DFT results

According to r²SCAN, SnBaO$_{2}$ (P2$_{1}$/c) has an electric field gradient V$_{zz}$ at Ba of 5.09 ×10²¹ V/m², a (V$_{xx}$ − V$_{yy}$)/V$_{zz}$ at the Ba site of 0.42, an unsigned quadrupole coupling constant (QCC) of Ba of 29.0 MHz, a highest NQR transition frequency for Ba of 14.9 MHz, an electric field gradient V$_{zz}$ at Sn of -25.6 ×10²¹ V/m² and a (V$_{xx}$ − V$_{yy}$)/V$_{zz}$ at the Sn site of 0.33. According to r2SCAN+rVV10, Pd$_{3}$MgBa$_{2}$Sb$_{4}$ (P-4m2) has an atomic volume of 25 A^3/atom. According to r²SCAN, Rh$_{6}$Mg$_{5}$As (Immm) has a shear modulus G of 78.2 GPa, a Young's modulus of 198 GPa, a Poisson ratio of 0.26, a ρ of 7.79 g/cc, a K of 140 GPa and a universal anisotropy of 0.04. According to r²SCAN, NiSc$_{3}$N (Cmcm) has a mean net atomic charge of Sc from Bader analysis of 1.42 e, a mean net atomic charge of Ni from Bader analysis of -2.27 e and a mean net atomic charge of N from Bader analysis of -2.00 e. According to r²SCAN, Sr(BH$_{4}$)$_{2}$ (strontium borohydride) (Pbcn) has a stiffness matrix element C$_{44}$ of 9.9 GPa, a stiffness matrix element C$_{55}$ of 7.3 GPa and a stiffness matrix element C$_{66}$ of 4.4 GPa. At the r2SCAN + SOC level, Cs5CuBi2 (R-3m) shows an energy separation of the spin-split valence bands of 0.00 meV, an α (VB spin splitting) of 0.00 eV Å, a spin splitting Δ$_{CB}$ of 0.00 meV and a conduction-band spin-splitting coefficient α of 0.00 eV Å. According to r²SCAN, Ga$_{6}$IrCoBa$_{2}$ (R-3m) has a plasma energy ħω_p of 1.79 eV, an RMS Fermi velocity of 3.10 ×10⁵ m/s, a ρλ of 51.3 ×10⁻¹⁶ Ω m², a ħω_p,min of 1.51 eV, a maximum plasma frequency of 1.91 eV and a ρλ product along the best axis of 44.5 ×10⁻¹⁶ Ω m². At the r²SCAN level, half-Heusler SnIrTa shows a Pugh's ductility index (B/G) of 2.37, a longitudinal wave velocity of 4.75 km s⁻¹, a transverse acoustic velocity of 2.47 km s⁻¹, an average speed of sound of 2.76 km s⁻¹, a Debye temperature of 304 K and a minimum lattice thermal conductivity κ$_{min}$ of 0.74 W/m-K.